DFT results

Compound  Symmetry  Method  Degree of transport spin polarisation [%]
US4I  P-1, no. 2  r2SCAN+rVV10  5
RbCoPaS3  Cmcm, no. 63  r²SCAN  -100
Sr2YMn2O7  P2_1/m, no. 11  r2SCAN+U  100
FeTiO4  I-4m2, no. 119  r2SCAN+U  100
Cs2Cu2CrTe4  C2/m, no. 12  r2SCAN+rVV10  16
TlCoPaS3  Cmcm  r²SCAN  -100
Li4AlTcO6  C2, no. 5  r²SCAN  100
Rb3MnSc3Te8  R-3m, no. 166  r2SCAN+rVV10  53
BiWO4  Cmcm, no. 63  r2SCAN+U  100
Rb5Np2Cl12  P-1, no. 2  r2SCAN+U  100
LiTl3U2Se6  C2/m, no. 12  r2SCAN+rVV10  100
Cu2CrTi3(PO4)6  P1  r2SCAN+U  100